First-principles data

AM05 run on szomolnokite (H₂FeSO₅) (space group C2/c, No. 15) (remark: not the ground state) finished: maximum local spin moment = 3.569 μB
DFT (PBE) run on Ru₂Al₃ (001) (space group I4/mmm, No. 139), 7.2 Å film finished: vacuum work function = 3.38 eV
DFT (PBEsol) run on Cd₃HgTe₄ (space group R3m, No. 160) finished: cell length a = 4.598 Å, c-axis length = 44.97 Å
HSE06@PBE run on rutile GeO₂ (100) (space group P4₂/mnm, No. 136), 6.6 Å film finished: ionisation energy = 9.83 eV